DFT results

Calculations on wurtzite AlN with Y on 16.7% of the cation sites ((0001) film at -3% biaxial strain, one quasi-random Al40Y8N48 cell) with DFT (LDA) (remark: not checked against measurements) yield an open-circuit longitudinal sound velocity along the c axis of 9.55 km s⁻¹.
With r2SCAN+rVV10, we obtain for wurtzite ZnO alloyed with Ca at 8.33% of the cation sites ((0001) thin film under -3% biaxial strain, one quasirandom Zn44Ca4O48 supercell) (remark: not checked against measurements) an open-circuit longitudinal sound velocity along the c axis of 6.90 km s⁻¹.